PBEsol run on MnB (100) in Cmcm, 8.7 Å slab finished: surface energy = 3.94 J m-2